Computed values

Calculations on the reaction Si-O + HCl → Si-Cl + H-O of one molecule with one Si-O bond in hydrogen-free a-SiOC containing 9 at.% carbon (Si$_{42}$C$_{10}$O$_{64}$ cell) (at one 1.68 Å bond selected for a low product energy, attacked Si coordinated by 3 O and 1 C, leaving O by 2 Si, Si–O–Si angle 125°) with rev-vdW-DF2 on r²SCAN+rVV10 geometries (remark: barely checked against measurements; the glass is a bond-switching model; probably about 0.2 eV too low, to judge by coupled cluster on molecules) yield an E(TS) − E(free molecule) − E(empty glass) of 0.27 eV and a reaction barrier measured from the molecule's most stable state beside the bond of 0.75 eV.
With CCSD(T)//ωB97X-D3(BJ), we obtain for the dipolar dissociation (DD) channel e⁻ + SbHBr → H⁻ + [SbBr]⁺ + e⁻ (gas phase) (remark: not checked against measurements) a 0 K thermochemical limit for the reaction of 9.97 eV.
With optB88-vdW on rev-vdW-DF2 geometries, we obtain for an ordered monolayer of the thiol C18H38S (R-SH → RS* + ½ H2, R = octadecyl) on bare Cu(111) surface (remark: not checked against measurements; without the metal adatoms that real thiolates bind; a small difference, which magnifies errors) a differential reaction energy per molecule from 3.64 to 4.55 molecules/nm² (negative = favorable) of -3.1 eV and a differential reaction energy per molecule from 4.55 to 5.21 molecules/nm² (negative = favorable) of -3.3 eV.
With HSE, we obtain for the germanium–vacancy complex (Ge$_{\mathrm{Ga}}$–V$_{\mathrm{Ga}}$) in α-gallium nitride (charge 0, spin 1, about C1 symmetry, nucleus: Ga with 4 N at 1.92 to 1.95 Å, 1.93 Å from the atom with the most spin) a ⁶⁹Ga quadrupole coupling constant of -12.1 MHz, an asymmetry of the EFG tensor of 0.80, an atomic spin population (Voronoi partitioning) of -0.003 electrons, an atomic s spin population ρ$_{s}$ (PAW sphere) of -0.005 electrons, a p-orbital spin population in the atom's PAW sphere of -0.011 electrons and a d-orbital spin population in the atom's PAW sphere of 0.010 electrons.